* wurtzite MgS: hybrid DFT (HSE06) ΔH_f -1.6 eV per atom; vs experiment: MgS (rock salt, Fm-3m): formation enthalpy = -1.79 eV/atom
* Gd2CHF (P3m1): DFT (r2SCAN) mean atomic volume 15 Å³ per atom
* Ta₂O₅ (Pmmn): DFT (r2SCAN) crystallographic density D_x 7.59 g/cm³, formation energy ΔE_cp relative to the most competing phases 14 meV per atom, cohesive energy (E_coh) 7.38 eV per atom; vs experiment: Ta2O5 (phase not stated): density = 8.2 g/cm³ (given as specific gravity), cohesive energy = 7.16 eV per atom (atomization enthalpy at 298 K, from measured heats, thermochemical cycle)
* Th2VS5 (C2/c): DFT (r2SCAN) crystallographic density D_x 6.46 g/cm³, formation energy ΔE_cp relative to the most competing phases 2 meV per atom, cohesive energy (E_coh) 5.98 eV per atom
* CrGe (C2/m): DFT (r2SCAN) ΔH_f 0.0 eV per atom
* cubic perovskite RbPbCl3 (Pm-3m): HSE06 with spin-orbit coupling calculated band gap 1.3 eV
* Ti₂O₃ (Immm): DFT (PBEsol) crystallographic density D_x 4.65 g/cm³, N(E_F) 0.46 per eV per atom; vs experiment: Ti2O3 (hexagonal, R-3c): density = 4.6 g/cm³ (theoretical density)
* RbSbCl₂F₂ (P2/c): r2SCAN+rVV10 crystallographic density D_x 3.63 g/cm³, formation energy ΔE_cp relative to the most competing phases 25 meV per atom, cohesive energy (E_coh) 3.48 eV per atom